First-principles data

amorphous HfO2 with 6.7 OH per nm², reaction [C2H3O2]* + Hf(OtBu)4 → OtBu* + [C2H3O2]Hf(OtBu)3* (Hf(OtBu)4 = tetrakis(tert-butoxo)hafnium) at a full inhibitor layer of acetic acid (bound by AcOH + OH* → C2H3O2* + H2O; 6.7 per nm²), 1.19 nm² cell; HSE06-D3(BJ)//r²SCAN+rVV10 (remark: not checked against measurements; from a constrained structure, not a true saddle; one patch of a glass that a learned potential made; other bonds change too); energy of the transition state with respect to the separated reactants: 1.04 eV
clean Ru(0001) surface, reaction Ru(tmm)(CO)3 → C7H5O3Ru* + H* (by C-H scission; Ru(tmm)(CO)3 = tricarbonyl(trimethylenemethane)ruthenium) at a full inhibitor layer of C6H6 (bound by C6H6 → C6H6*; 2.5 per nm²), 1.57 nm² surface unit cell; optB88-vdW//r²SCAN+rVV10 (remark: not checked against measurements; an inhibitor lifts off the surface, over an unknown barrier; includes a rearrangement of the surface; the inhibitors move aside, over an unknown barrier; the top may be a constrained point on the way into the layer); energy of the transition state with respect to the separated reactants: 0.25 eV; TS energy on the inhibited surface relative to that on the uninhibited surface, each at its best site: 2.97 eV
amorphous SiO2 with 4.1 OH/nm², reaction [C2H3O2]* + Ta(NMe2)5 → NMe2* + [C2H3O2]Ta(NMe2)4 (Ta(NMe2)5 = pentakis(dimethylamido)tantalum) at a full inhibitor layer of acetic acid (bound by AcOH + OH* → C2H3O2* + H2O; 3.4 per nm²), 1.45 nm² surface unit cell; optB88-vdW//r²SCAN+rVV10 (remark: not checked against measurements; from a constrained structure, not a true saddle; one patch of a glass that a learned potential made; the slab has a lower form); energy of the transition state with respect to the separated reactants: 1.13 eV; transition-state energy relative to the adsorbed state: 2.17 eV
amorphous Si3N4 surface with 4.3 NH2 nm⁻² and 4.3 NH nm⁻², reaction RuO4 → RuO4* (in which the surface's Si-N bond parts) at a full inhibitor layer of trichloro(propyl)silane (bound by Si(nPr)Cl3 + H* → SiC3H7Cl2* + HCl; 2.6 per nm²), less one molecule per cell,, 1.16 nm² surface unit cell; HSE06-D3(BJ)//r²SCAN+rVV10 (remark: not checked against measurements; a structure isn't fully relaxed; from a constrained structure, not a true saddle; its edge-sharing tetrahedra may be unusually reactive; its electronic state is in doubt; one patch of a glass that a learned potential made; the slab has a lower form); energy of the transition state with respect to the separated reactants: 3.21 eV; transition-state energy relative to the adsorbed state: 3.70 eV; TS energy on the inhibited surface relative to that on the uninhibited surface, each at its best site: 2.65 eV
bare W(110), reaction Ru(tmm)(CO)3 → C7H5O3Ru* + H* (by C-H scission; Ru(tmm)(CO)3 = tricarbonyl(trimethylenemethane)ruthenium) at a full inhibitor layer of ethanol (bound by EtOH → C2H5O* + ½ H2; 6.7 per nm²), 1.48 nm² cell; optB88-vdW//r²SCAN+rVV10 (remark: not checked against measurements; the inhibitors move aside, over an unknown barrier; the top may be a constrained point on the way into the layer); energy of the transition state with respect to the separated reactants: 3.45 eV; TS energy on the inhibited surface relative to that on the uninhibited surface, each at its best site: 8.03 eV
amorphous Al2O3 with 7.2 OH/nm², reaction O-H* + Ru(tmm)(CO)3 → O-Ru(CO)3(tmm·H)* (Ru(tmm)(CO)3 = tricarbonyl(trimethylenemethane)ruthenium) at a full inhibitor layer of ethanol (bound by EtOH + OH* → C2H5O* + H2O; 5.4 per nm²), less one molecule per cell,, 1.11 nm² surface unit cell; rev-vdW-DF2//r²SCAN+rVV10 (remark: not checked against measurements; one patch of a glass that a learned potential made; the slab has a lower form); energy of the transition state with respect to the separated reactants: 2.20 eV; transition-state energy relative to the adsorbed state: 2.86 eV; TS energy on the inhibited surface relative to that on the uninhibited surface, each at its best site: 1.50 eV; reaction energy with the products still adsorbed, referenced to the separated reactants: 1.63 eV
bare TiN(100), reaction Ru(dmbd)(CO)3 → Ru(CO)3* + dmbd* (Ru(dmbd)(CO)3 = tricarbonyl(2,3-dimethylbutadiene)ruthenium) at a full inhibitor layer of butanal (bound by butanal → C4H7O* + ½ H2; 5.6 per nm²), less one molecule per cell,, 1.78 nm² cell; rev-vdW-DF2//r²SCAN+rVV10 (remark: not checked against measurements; from a constrained structure, not a true saddle; the inhibitors move aside, over an unknown barrier); energy of the transition state with respect to the separated reactants: 3.92 eV; TS energy on the inhibited surface relative to that on the uninhibited surface, each at its best site: 4.41 eV